Simulation summary

Q: What does r²SCAN give for AuZn8Ga2 (C2/m, no. 12)?
A: The Ga 4p orbital occupancy per atom is 3.2 and the occupied Ga 4p band centre relative to EF is -3.76 eV.